Simulation summary

Crystal & System & Method & Remark & Number of free holes per dopant \\
\hline
F-43m phase of GaSb with Cd-for-Ga substitution at 6.25% of the Ga positions (doping level 1.1×10²¹ cm⁻³) & without spin-orbit coupling, r2SCAN+rVV10 cell size and shape kept as before doping, periodically spaced neutral dopants & LAK on r2SCAN geometries & not checked against measurements & 1 \\